{"compound": "Zr6C3O2", "space_group": "C2/m", "system": "interstitial iodine atom", "method": "r2SCAN meta-GGA", "single-atom iodine binding energy in the host [eV]": -4.99, "ΔV on adding one I atom [Å3]": 28.1, "change in total magnetic moment of the cell on adding one I atom [Bohr magnetons]": 0.00}
{"compound": "Hg3CdTe4", "space_group": "P-43m", "system": "interstitial I", "method": "r²SCAN+rVV10", "remark": "with the framework broken", "single-atom iodine binding energy in the host [eV]": -1.42}
{"compound": "Ca2Pd9As3", "space_group": "C2/c", "system": "interstitial I", "method": "r2SCAN meta-GGA", "single-atom iodine binding energy in the host [eV]": -2.01, "ΔV on adding one I atom [Å3]": 36.8, "change in total magnetic moment of the cell on adding one I atom [Bohr magnetons]": 0.00}
{"compound": "ordered ZnTe0.75Se0.25", "space_group": "P-43m", "system": "interstitial iodine atom", "method": "r²SCAN+rVV10", "single-atom iodine binding energy in the host [eV]": -2.90, "ΔV on adding one I atom [Å3]": 44.3, "change in total magnetic moment of the cell on adding one I atom [Bohr magnetons]": 1}